Calculated properties

SevenNet-l3i5+D3(BJ) (machine-learned potential) gives Pb2TiSnO6 in P4/mmm an incompressibility of 160 GPa. SevenNet-0 (machine-learned potential) gives IrCoSi2 in Pmn21 an E_f of -0.63 eV atom⁻¹. MACE-MPA-0 (machine-learned potential) gives SnGe4 in R3m a C44 of 26.26 GPa, a ν (Hill average) of 0.297, a Vickers hardness predicted by an empirical model of 4.445 GPa, an aggregate compressional wave velocity VP of 4.383 km s⁻¹, a transverse elastic wave velocity in the polycrystal of 2.355 km s⁻¹ and a Debye temperature derived from elastic moduli of 265.6 K. r²SCAN gives NaAgCl2 in P3m1 a calculated bandgap of 2.54 eV. PW91 predicts that CuPt-ordered In2PAs ((0001) in-plane biaxial strain of +1.5%) has a lowest zone-centre optic mode frequency (negative when imaginary) of 49.01 cm⁻¹. GGA-PBE predicts that Ag3Ga4 in Amm2 has a mean density of states in a window of roughly ±0.2 eV centred on EF of 0.333 states/eV per atom. GGA-PBE predicts that LaLuAl2O6 in I-42m (+0.75% biaxial strain in the (001) plane) has an effective mass of electrons of 0.77 m_0. GGA-PBEsol predicts that zirconium(III) nitride (ZrN) in P6_3/mmc ((0001) in-plane biaxial strain of -3%) (remark: without LO-TO splitting) has a highest optical phonon frequency at Γ of 647 cm⁻¹.